Calculated properties

With PBE+U, we obtain for the point defect Vac(Mn)× in HgMnO3 [Pm-3m] (supercell size: 40 atoms) a total spin magnetic moment of the cell of 16.98 Bohr magnetons and a largest on-site spin moment of 2.961 Bohr magnetons. Calculations on the point defect Ge(As) (site 1 of 2) in Na2LiGaAs2 [Cmce] (sublattice concentration 1/8) with RPBE (remark: doubtful: the moment doesn't fit the electron count, so bands are partly filled on this k-mesh) yield a total spin magnetic moment of the cell of 0.774 Bohr magnetons and a largest on-site spin moment of 0.152 Bohr magnetons. With PBE0, we obtain for the point defect Zn(Y) in YAlN2 [R-3m] (sublattice concentration 1/7) (remark: doubtful) a total spin magnetic moment of the cell of 0.000 Bohr magnetons and a largest on-site spin moment of 0.000 Bohr magnetons. With PBE, we obtain for the point defect Ta(Hf) in HfTiO4 [C2/m] (sublattice concentration 1/6) (remark: doubtful) a total spin magnetic moment of the cell of 0.000 Bohr magnetons and a largest on-site spin moment of 0.000 Bohr magnetons. With rev-vdW-DF2, we obtain for the point defect S(N) (next to 3 B) in SbBN2 [P-3m1] (sublattice concentration 1/16) (remark: doubtful: the moment doesn't fit the electron count, so bands are partly filled on this k-mesh) a total spin magnetic moment of the cell of 0.875 Bohr magnetons and a largest on-site spin moment of 0.143 Bohr magnetons. With PBEsol+D3(BJ), we obtain for Si substituting for Sb (site 3 of 4) in a sheet of Sb6SSe4Te4 (16.7% Si) (remark: doubtful: the smearing may have much effect on the result) a total spin magnetic moment of the cell of 0.002 Bohr magnetons and a largest on-site spin moment of 0.000 Bohr magnetons. With LDA, we obtain for the point defect As(Se) (site 5 of 7) in Sn4SSe7 [P3m1] (sublattice concentration 1/21) (remark: doubtful) a total spin magnetic moment of the cell of 0.000 Bohr magnetons and a largest on-site spin moment of 0.000 Bohr magnetons. With PBE, we obtain for the point defect Cd(Te)× in Cd2SeTe [P3m1] (36-atom simulation cell, +1.5% equibiaxial strain parallel to (0001)) (remark: doubtful) a total spin magnetic moment of the cell of 0.246 Bohr magnetons and a largest on-site spin moment of 0.035 Bohr magnetons.